BaSiSb2O8 (#12) by DD-r2SCANH => computed electronic band gap 5.17 eV
Y4Sb3Bi (#13) by rMS-RPBEl => computed electronic band gap 0.00 eV
Ruddlesden-Popper Sr2HfO4 (I4/mmm) by BLYP => computed electronic band gap 3.64 eV
GaTa2Se2 (#166) by MACE-MPA-0 (machine-learned potential) (remark: doubtful: it includes the strain energy of another functional's geometry) => ΔE_f -0.44 eV per atom
RhKSe2 (#166), +2% uniaxial strain along [0001], other dimensions held by MVS => orientationally averaged effective hole mass (harmonic average) 1.326 m_0
Ag4Mg6Ba (#187) by mBEEF (remark: doubtful: it includes the strain energy of another functional's geometry) => ΔE_f -0.26 eV per atom
RhPt2CoFe6 (#99) by MGGAC => net spin moment 2.13 Bohr magnetons per atom
Al3Mo2 (#139) by HSE => average volume per atom 15.2 Å³ per atom
Pt2ZrY (#123) by GGA-PBEsol => lowest optical-branch frequency at the BZ center (negative for an imaginary mode) 64.79 cm⁻¹
Mg3AgFe2 (#123) by HSE => computed electronic band gap 0.00 eV
Ti2CN (P3m1) by r²SCAN => ΔE_f -1.31 eV per atom
Ta2Sn2O7 (#12) by SevenNet-0 (machine-learned potential) => ΔE_f -2.26 eV per atom
carbon dioxide (#60), at 4 GPa by B1WC => computed smallest direct gap 8.374 eV
ZnCoFe (#156) by PBEsol+DMFT => maximum long-time d-shell magnetic moment in the paramagnetic phase 2.313 μ_B, instantaneous d-shell moment (maximum over sites) 2.594 μ_B
HgPbSe2 (#122) by HSE => computed electronic band gap 1.53 eV
VWTa2Te8 (#156) by rev-vdW-DF2 => average volume per atom 26.1 Å³ per atom